[r2SCAN+rVV10] Sr5Sn2As6 (No. 55): density = 4.99 g/cm3, formation energy ΔEcp relative to the most competing phases = -17 meV/atom, cohesive energy per atom = 3.78 eV per atom
[r2SCAN+rVV10] AgBi2Te4 (R-3m): density = 7.89 g/cm3, formation energy ΔEcp relative to the most competing phases = 39 meV/atom, cohesive energy per atom = 2.78 eV per atom, total DOS at the Fermi energy = 0.71 per eV per atom
[optB86b-vdW] In5O5(OH)Cl4 (No. 11): density = 4.75 g/cm3, formation energy ΔEcp relative to the most competing phases = 28 meV/atom
[r2SCAN] ScHf9N12 (No. 10): density = 10.98 g/cm3, formation energy ΔEcp relative to the most competing phases = 12 meV/atom, cohesive energy per atom = 7.32 eV per atom, total DOS at the Fermi energy = 0.23 per eV per atom